compound; symmetry; system; method; remark; result
D019 Fe3Ga; P63/mmc; (0001) surface, slab: large; r²SCAN; -; adsorption energy of O by r2SCAN -0.782 eV
C14 ZrOs2; -; -; r²SCAN; -; adsorption energy of O by r2SCAN -2.739 eV
YRh3; P63/mmc; -; r²SCAN; −0.95 eV on another face; adsorption energy of O by r2SCAN -1.84 eV
Ni3Si4; C2/m; slab: large; r²SCAN; −0.98 eV and −0.23 eV on other faces; adsorption energy of O by r2SCAN -0.92 eV
orthorhombic Cu3Ge; -; (001) surface plane, slab: large; r²SCAN; -; adsorption energy of O by r2SCAN 0.87 eV
FeCo4Ga; C2/m; (310) surface plane, slab: large; r²SCAN; -; adsorption energy of O by r2SCAN -0.41 eV
Cu4FeS4; I-42m; (102) surface plane, slab: large; r²SCAN; -; adsorption energy of O by r2SCAN 0.822 eV
Nb4FeSi; P4/mcc; (211) surface plane; r²SCAN; -; adsorption energy of O by r2SCAN -2.953 eV
Nd3Ni3Bi4; I-43d; -; r²SCAN; -; "adsorption energy of O by r2SCAN -1.36 eV; adsorption energy of C by r2SCAN 3.03 eV; adsorption energy of C less that of O by r2SCAN 4.39 eV"
Rh6CuGa5; Cmmm; (010) surface plane, slab: large; r²SCAN; -; adsorption energy of O by r2SCAN 0.75 eV
MnPdTe4; C2/m; (100) surface, slab: large; r²SCAN; -; "adsorption energy of O by r2SCAN 1.16 eV; adsorption energy of OOH by r2SCAN 4.45 eV; adsorption energy of O less that of OOH by r2SCAN -3.29 eV"
NiGe2; Cmce; -; r²SCAN; +0.17 eV and +0.41 eV on other faces; adsorption energy of O by r2SCAN 0.19 eV
hcp Fe; P63/mmc; (0001) surface; r²SCAN; -; adsorption energy of O by r2SCAN -1.334 eV
Co3Ni; P63/mmc; (0001) surface plane; r²SCAN; -; adsorption energy of O by r2SCAN -0.296 eV
Y3Rh; Pnma; (010) surface plane; r²SCAN; -; "adsorption energy of O by r2SCAN -3.87 eV; adsorption energy of C by r2SCAN 1.66 eV; adsorption energy of C less that of O by r2SCAN 5.523 eV"
Fe6Ga2Al; C2/m; (010) surface plane; r²SCAN; -; adsorption energy of O by r2SCAN -0.45 eV
UMg3Ir4; P4/mmm; (112) surface plane; r²SCAN; -; "adsorption energy of O by r2SCAN -1.502 eV; adsorption energy of OOH by r2SCAN 2.21 eV; adsorption energy of O less that of OOH by r2SCAN -3.71 eV"
Fe3Co4Ge2; P-3m1; (11-20) surface plane, slab: large; r²SCAN; -; adsorption energy of O by r2SCAN -0.445 eV
Th2Al; I4/mcm; (110) surface, slab: large; r²SCAN; -; adsorption energy of O by r2SCAN -3.02 eV
NbPd2Te3; P21/m; (10-1) surface plane; r²SCAN; -; "adsorption energy of O by r2SCAN 1.35 eV; adsorption energy of CO by r2SCAN -0.03 eV; adsorption energy of O less that of CO by r2SCAN 1.379 eV"
Fe6Ge2B; P-62m; (10-10) surface plane; r²SCAN; -; adsorption energy of O by r2SCAN -0.755 eV
KB6; Pm-3m; (111) surface plane, slab: large; r²SCAN; -; adsorption energy of O by r2SCAN -1.37 eV
Zr4AlN2; Cmcm; (130) surface; r²SCAN; -; adsorption energy of O by r2SCAN -3.10 eV
Zr6ZnGa; Fm-3m; (111) surface plane, slab: large; r²SCAN; -; adsorption energy of O by r2SCAN -3.82 eV
ZrNi5Zn7; Imm2; (001) surface plane; r²SCAN; -; "adsorption energy of O by r2SCAN -1.23 eV; adsorption energy of C by r2SCAN 1.90 eV; adsorption energy of C less that of O by r2SCAN 3.13 eV"
Ta7Al; Im-3m; (110) surface plane, slab: large; r²SCAN; -; adsorption energy of O by r2SCAN -2.998 eV
Co3B; Pnma; (110) surface plane; r²SCAN; -; "adsorption energy of O by r2SCAN -1.19 eV; adsorption energy of N by r2SCAN -1.22 eV; adsorption energy of N less that of O by r2SCAN -0.023 eV"
Fe4CoAl; P4/mmm; (001) surface plane; r²SCAN; -; "adsorption energy of O by r2SCAN -1.23 eV; adsorption energy of C by r2SCAN 1.28 eV; adsorption energy of C less that of O by r2SCAN 2.503 eV"
TbAl4; Imma; (121) surface plane; r²SCAN; -; adsorption energy of O by r2SCAN -2.082 eV
Fe4CoSiB2; I4/mcm; (102) surface plane, slab: large; r²SCAN; -; adsorption energy of O by r2SCAN -0.866 eV
BaIn6; P4/nbm; -; r²SCAN; −0.49 eV and −0.79 eV on other faces; adsorption energy of O by r2SCAN -0.71 eV
Nb6RuPd; Pm-3; -; r²SCAN; −3.27 eV and −3.09 eV on other faces; adsorption energy of O by r2SCAN -2.459 eV